DFT results

r2SCAN + spin-orbit coupling predicts that 1T-Gd2CBr2 has a spin magnetisation of 1.34 T.

r2SCAN+U predicts that LiRaFeF6 (lithium radium iron fluoride) (P312) has an electrons per atom (filled shells, Fe 3d) of 5.5, a band centre from the valence band top (filled shells, Fe 3d) of -4.93 eV, an electrons per atom (filled shells, F 2p) of 5.8 and a band centre from the valence band top (filled shells, F 2p) of -1.99 eV.

r2SCAN + spin-orbit coupling gives ScPSe2S2 (P-1) a r2SCAN gap with the coupling of 1.56 eV.

r2SCAN gives BaAu2As2 (C2/m) a volume of 24.4 Å³ per atom.

HSE06 predicts that K3U4O12 (potassium uranium oxide) (R-3m) has a theoretical least direct gap of 2.92 eV.

r2SCAN gives Sc4NiZnGa2 (R-3m) an interband ε2 (0.5 eV) of 58, an interband ε2 (0.75 eV) of 25, an interband ε2 (1 eV) of 13, an interband ε2 (1.25 eV) of 15, an interband ε2 (1.5 eV) of 17 and an interband ε2 (2 eV) of 18.

r2SCAN gives CmZn3As3 (R-3) a nearest neighbours (Zn–As) of 2.50 Å and a nearest neighbours (Cm–As) of 2.96 Å.

r2SCAN predicts that Ba2Ru3B5 (barium ruthenium boride) (C2) has an absorption of a small sphere in water (400 to 700 nm) of 13 μm²/μm³ and an absorption of a small sphere in water (700 to 1350 nm) of 5.8 μm²/μm³.

r2SCAN predicts that La4AsN2 (Cmcm) has a formation energy of -1.35 eV per atom.

r2SCAN predicts that Mn3S4 (Fd-3m) has an absorption of a small sphere in water (400 to 700 nm) of 14 μm²/μm³ and an absorption of a small sphere in water (700 to 1350 nm) of 13 μm²/μm³.

HSE06 gives Li4FeTeO6 (C2) a theoretical band gap of 2.44 eV.

r2SCAN+rVV10 gives rocksalt holmium bismuthide a nearest neighbours (Ho–Bi) of 3.12 Å.